r²SCAN+rVV10 predicts that a (001)-oriented C22H18CuLu2N2O18 surface (P-1, No. 2) (H (out of HO) termination above O (out of HO) and CO) has a magnetization integrated within the sphere around each topmost Cu atom of 0.67 μ_B. r²SCAN predicts that a random solid solution of AgAl(S0.104Se0.896)2 (I-42d, No. 122) has a mixing energy of 2.0 meV per atom, an alloy interaction parameter of 0.042 eV per shared site, a crystal density of 4.85 g/cc and a (V − V_Vegard)/V_Vegard of -0.1 %. HSE06 gives a (101)-oriented surface of bismuthinite (bismuth(III) sulfide) (S termination above S, from the bulk band edges) a conduction band minimum below the vacuum level of 4.6 eV. r²SCAN+U gives a random solid solution of Mg0.75Mn0.25V2O4 (I41/a, No. 88) a volume per atom of 11 Å3/atom. r²SCAN with HSE06 band edges gives a manganese dopant on a tungsten site in WSrON2 (P1, No. 1) (Wyckoff position 1a (0.1, 0.16, 0.61)) (remark: further charges may be stable) a zero-phonon energy for electron capture at a centre of charge -1 of 0.78 eV, a relaxation energy E_rel (electron capture, initial charge -1) of 0.76 eV, a mean phonon energy Eph for capture of an electron by the -1 charge state of 41 meV, a lower bound on the HR factor for electron capture at charge -1 of 18.5 and a classical electron capture barrier for charge state -1 of 0.00 eV. r²SCAN+rVV10 gives SnCdAsP (I212121, No. 24) a Sn–P nearest-neighbor distance of 2.53 Å, a Cd–P nearest-neighbor distance of 2.57 Å and a Sn–As nearest-neighbor distance of 2.60 Å. r²SCAN+rVV10 gives a (103)-oriented Bi3Ba6O2 surface (I4/mmm, No. 139) (Bi termination above 2 Ba) a directionally averaged tensile surface stress of 0.4 N/m. r²SCAN predicts that a neutral gallium monovacancy in pentamagnesium digallide (Mg5Ga2) (Ibam, No. 72) (Ga-rich regime) has an unrelaxed defect formation energy of 1.49 eV.